First-principles data

Compound & Space group & Case & Theory & Remark & Substitution energy [eV] \\
\hline
Ca3Ag2Zn & P4/mmm & Zr substituting for Ca (next to 4 Ag and 4 Zn), 1 in 12 & hybrid DFT (HSE06) & - & 0.41 \\
Sc$_5$ZrAu$_4$ & #123 & substitutional Ag on the Au site (site 2 of 2), sublattice concentration 1/16 & r2SCAN+D3(BJ) & - & 1.10 \\
La$_2$Rh$_5$B$_4$ & #69 & substitutional Co on the Rh site (site 1 of 3), sublattice concentration 1/15 & DFT (r2SCAN) & - & 1.23 \\
Sc$_{12}$ZnIn$_3$ & #123 & substitutional Mg on the In site (site 2 of 2), sublattice concentration 1/6 & DFT-PBEsol & - & 1.45 \\
CaCu$_4$In & #216 & substitutional Ti on the Ca site, sublattice concentration 1/4 & r2SCAN+SOC & - & 0.39 \\
SrLaAuIn & #216 & substitutional Lu on the La site, sublattice concentration 1/8 & DFT-PBEsol & - & 0.24 \\
Sn$_2$Ge$_7$Si$_3$ & #8 & substitutional Al on the Sn site (next to 3 Ge and 1 Si), sublattice concentration 1/6 & DFT (LDA) & doubtful: it includes the strain energy of another functional's geometry & -0.18 \\
Cd$_2$Zn$_3$S$_5$ & #5 & substitutional Hg on the Zn site (site 2 of 2), sublattice concentration 1/9 & DFT-PBEsol & - & 1.31 \\